Within HSE06 on r2SCAN geometries, an In atom (bonded to 5 O; 3.20 Å from the defect) at an O vacancy holding one H (charge +1; as H on metal; the missing O was bonded to 3 In; nearest metals In at 2.0 Å, In at 2.3 Å, In at 2.4 Å, In at 3.1 Å and In at 3.2 Å) in amorphous In-Zn-O with In:Zn = 2:1 (remark: such values missed their lab check, which had only other elements; a learned potential made the glass; the structure isn't a minimum in HSE06) is found to have a quadrupole coupling C_Q of ¹¹⁵In of 376 MHz.